WO3 (Cmcm) | r2SCAN+D4 | calculated band gap 1.19 eV [experiment: WO3 (P21/c): band gap = 2.7 eV]
HSbSi (Cmc21, #36) | HSE06+D3 | calculated band gap 1.80 eV